{"compound": "CH₃I adsorbed on the Ir (111) facet", "method": "rev-vdW-DF2", "closest I(ads)–Ir(surf) contact [Å]": 2.65, "adsorbate C–H bond length [Å]": 1.09, "adsorbate C–I bond length [Å]": 2.18}